Computed values

HSE06 run on Ni8Sn2Sb (Immm), (001) face, 16.4 Å thick film finished: average DOS within approximately ±0.2 eV of the Fermi level = 0.404 states/eV per atom
r²SCAN run on Fe5Co2Pt2Ni (P4mm), (110) face, 5.7 Å thick film (remark: doubtful) finished: average DOS within approximately ±0.2 eV of the Fermi level = 0.551 states/eV per atom, spin polarization around the Fermi energy = -57.25 %
r²SCAN run on Sc2In2S (R-3m), (11-20) surface, 5.2 Å film finished: average DOS within approximately ±0.2 eV of the Fermi level = 0.767 states/eV per atom
PBEsol+SOC run on L21 TiCo2Al, (110) face, 4.1 Å thick film finished: average DOS within approximately ±0.2 eV of the Fermi level = 0.708 states/eV per atom, largest local magnetic moment (spin contribution) = 0.000 Bohr magnetons